{"compound": "As dangling bond (backed by one Al, one Ga and one In) near the interface of Al₂O₃ on As-terminated In₀.₅Ga₀.₅As(001)", "system": "1.1 Å into the In0.5Ga0.5As from interface 1, the upper As-terminated (001) face of In0.5Ga0.5As against Al2O3, total charge 0, reaction: among the atoms of As• + NH3, a step that breaks As-As and N-H and forms As-H and As-N", "method": "LC-ωPBE", "remark": "one path at one site in one model; an end point may not be fully relaxed; not checked against measurements", "ΔE_rxn [eV]": 0.63}
{"compound": "C adatom over second-layer C, dangling bond backed by three Si, near the SiO₂ interface on polar 4H-SiC", "system": "0.5 Å into the amorphous SiO2 from interface 1, the Si face, (0001), of 4H-SiC against SiO2, total charge 0, reaction: among the atoms of C• + H2O, a step that breaks Si-C and O-H and forms C-H", "method": "RPBE", "remark": "one path at one site in one model; the start is hardly a minimum; not checked against measurements", "ΔE_rxn [eV]": -2.98}